Na<sub>2</sub>MnNp<sub>2</sub>S<sub>6</sub> (C2/m) by r²SCAN => m<sub>h</sub>* (∥ b) 9.3 m_e, effective mass of holes at an angle of 12° to [101] 21 m_e, effective mass of holes at an angle of 10° to [10−1] 24 m_e
Rb<sub>2</sub>PbGeBr<sub>6</sub> (P2<sub>1</sub>/c) by r²SCAN+rVV10 => avg. Bader charge (Rb) 0.86 e, avg. Bader charge (Pb) 1.18 e, avg. Bader charge (Ge) 1.03 e, avg. Bader charge (Br) -0.65 e
LiMnO(AsO<sub>4</sub>) (P-1) by r²SCAN+U => d<sub>NN</sub>(As–O) 1.69 Å, d<sub>NN</sub>(Mn–O) 1.83 Å, d<sub>NN</sub>(Li–O) 1.95 Å
ZrTaMn<sub>2</sub>Ir<sub>2</sub>Al<sub>2</sub> (P-4m2) by r²SCAN => principal EFG component V<sub>zz</sub> at the Zr site -0.27 ×10²¹ V/m², EFG asymmetry parameter η at the Zr site 0.00, magnitude of e²qQ/h at the Zr site 1.14 MHz, frequency of the uppermost Zr NQR line 0.342 MHz, principal EFG component V<sub>zz</sub> at the Ta site 2.76 ×10²¹ V/m², EFG asymmetry parameter η at the Ta site 0.00
Sc<sub>4</sub>HfIr<sub>5</sub> (P4/mmm), Ir-193 Mossbauer data by r²SCAN => average isomer shift relative to Ir metal 1.19 mm/s
C<sub>2</sub>H<sub>10</sub>GaN (C2/c) by r²SCAN+rVV10 => electron effective mass 1.00 m_e
CdGaAlS4 (I-4) by r²SCAN => m<sub>e</sub>* (∥ ab) 0.26 m_e, effective mass of electrons along the crystallographic c axis 0.32 m_e
Hf<sub>2</sub>CBi (P6<sub>3</sub>/mmc) by r²SCAN => n(Hf 5d) per atom summed over filled states 3.0, n(C 2p) per atom summed over filled states 3.3, occupied C 2p band centre relative to E<sub>F</sub> -3.98 eV, n(Bi 6s) per atom summed over filled states 1.7, occupied Bi 6s band centre relative to E<sub>F</sub> -11.80 eV, n(Bi 6p) per atom summed over filled states 3.4